Simulation summary

compound	symmetry	case	functional	remark	result
zinc-blende GaAs	F-43m	Na on Ga's site, in its lowest form at each charge	HSE06 hybrid DFT	-	lowest principal elastic dipole moment at charge -1 and EF = Ev (positive sign: defect expands the lattice) 4.4 eV; intermediate principal component of the defect elastic dipole in charge state -1, Fermi energy at the valence-band maximum, positive for a defect that expands the host 6.8 eV; largest eigenvalue of the defect force-dipole tensor at charge -1, with the Fermi level at the valence band edge (positive when the defect expands the lattice) 6.8 eV
α-quartz SiO2	-	C-K pair (C(Si)–K(i)), in its lowest form at each charge	HSE06 hybrid DFT	the supercell may bias an open shell's anisotropy; not checked against measurements	minimum principal component of the elastic dipole tensor for q = 0 (positive = expansive) -5.0 eV; intermediate eigenvalue of the elastic dipole tensor in charge state 0 (positive for lattice expansion) 4.2 eV; highest principal component of the elastic dipole tensor, P_max (charge state 0, positive for expansion of the host) 16.5 eV
monoclinic ZrO2	-	F-Y pair (FO–YZr), in its lowest form at each charge	r2SCAN meta-GGA	not checked against measurements	minimum principal component of the elastic dipole tensor for q = 0 (positive = expansive) 4.6 eV; intermediate eigenvalue of the elastic dipole tensor in charge state 0 (positive for lattice expansion) 7.5 eV; highest principal component of the elastic dipole tensor, P_max (charge state 0, positive for expansion of the host) 11.1 eV
wurtzite GaN	P63mc	As on N's site next to Mg on Ga's site, in its lowest form at each charge	DD-r2SCAN	not checked against measurements	minimum principal component of the elastic dipole tensor for q = 0 (positive = expansive) 14.9 eV; intermediate eigenvalue of the elastic dipole tensor in charge state 0 (positive for lattice expansion) 28.3 eV; highest principal component of the elastic dipole tensor, P_max (charge state 0, positive for expansion of the host) 28.3 eV
ferroelectric orthorhombic HfO2	-	La-N pair (LaHf–NO), in its lowest form at each charge	r2SCAN meta-GGA	not checked against measurements	lowest principal elastic dipole moment at charge +2 and EF = Ev (positive sign: defect expands the lattice) 15.1 eV; intermediate principal component of the defect elastic dipole in charge state +2, Fermi energy at the valence-band maximum, positive for a defect that expands the host 21.6 eV; largest eigenvalue of the defect force-dipole tensor at charge +2, with the Fermi level at the valence band edge (positive when the defect expands the lattice) 28.6 eV
2H-AlN	-	Sc-Zr pair (ScAl–ZrAl), in its lowest form at each charge	HSE06 hybrid DFT	not checked against measurements	lowest principal elastic dipole moment at charge +1 and EF = Ev (positive sign: defect expands the lattice) 18.3 eV; intermediate principal component of the defect elastic dipole in charge state +1, Fermi energy at the valence-band maximum, positive for a defect that expands the host 20.7 eV; largest eigenvalue of the defect force-dipole tensor at charge +1, with the Fermi level at the valence band edge (positive when the defect expands the lattice) 21.5 eV
beta-Ga2O3	-	Ca-Li pair (Ca(Ga)–Li(i)), in its lowest form at each charge	HSE06 hybrid DFT	the supercell may bias an open shell's anisotropy; not checked against measurements	lowest principal elastic dipole moment at charge +1 and EF = Ev (positive sign: defect expands the lattice) 12.7 eV; intermediate principal component of the defect elastic dipole in charge state +1, Fermi energy at the valence-band maximum, positive for a defect that expands the host 22.3 eV; largest eigenvalue of the defect force-dipole tensor at charge +1, with the Fermi level at the valence band edge (positive when the defect expands the lattice) 27.6 eV
rhombohedral LaAlO3	-	Mg-vacancy pair (MgAl–VAl), in its lowest form at each charge	r2SCAN meta-GGA	rough, as the host's stress is far from linear; the pair may not be bound; not checked against measurements	lowest principal elastic dipole moment at charge -4 and EF = Ev (positive sign: defect expands the lattice) 19.4 eV; intermediate principal component of the defect elastic dipole in charge state -4, Fermi energy at the valence-band maximum, positive for a defect that expands the host 22.7 eV; largest eigenvalue of the defect force-dipole tensor at charge -4, with the Fermi level at the valence band edge (positive when the defect expands the lattice) 23.4 eV
anatase TiO2	I41/amd	Al on Ti's site next to Y on Ti's site, in its lowest form at each charge	HSE06 hybrid DFT	not checked against measurements	minimum principal component of the elastic dipole tensor for q = 0 (positive = expansive) 12.3 eV; intermediate eigenvalue of the elastic dipole tensor in charge state 0 (positive for lattice expansion) 19.1 eV; highest principal component of the elastic dipole tensor, P_max (charge state 0, positive for expansion of the host) 21.5 eV
diamond cubic Si	Fd-3m	Bi on Si's site next to In on Si's site, in its lowest form at each charge	HSE06 hybrid DFT	-	minimum principal component of the elastic dipole tensor for q = 0 (positive = expansive) 14.8 eV; intermediate eigenvalue of the elastic dipole tensor in charge state 0 (positive for lattice expansion) 16.3 eV; highest principal component of the elastic dipole tensor, P_max (charge state 0, positive for expansion of the host) 16.3 eV
sinoite (Si2N2O)	-	Au at an interstitial site (Au(i)), in the lowest form on its migration path	HSE06 hybrid DFT	a rival form or path lies close; not checked against measurements	lowest principal elastic dipole moment at charge -1 and EF = Ev (positive sign: defect expands the lattice) 7.4 eV; intermediate principal component of the defect elastic dipole in charge state -1, Fermi energy at the valence-band maximum, positive for a defect that expands the host 11.8 eV; largest eigenvalue of the defect force-dipole tensor at charge -1, with the Fermi level at the valence band edge (positive when the defect expands the lattice) 18.8 eV
rutile GeO2	P42/mnm	Ir on Ge's site, in its lowest form at each charge	r2SCAN meta-GGA	the supercell may bias an open shell's anisotropy; not checked against measurements	minimum principal component of the elastic dipole tensor for q = 0 (positive = expansive) 5.2 eV; intermediate eigenvalue of the elastic dipole tensor in charge state 0 (positive for lattice expansion) 6.6 eV; highest principal component of the elastic dipole tensor, P_max (charge state 0, positive for expansion of the host) 14.3 eV